Computed values

[PBEsol] tetragonal Cu8 Mn1 in No. 139, same cell size and shape as MnPt₈ (remark: without LO-TO splitting): ω_max(Γ) = 137 cm⁻¹
[r²SCAN+rVV10] tetragonal Hf1 O1 Sc1 in No. 129: V/N = 15 Å3/atom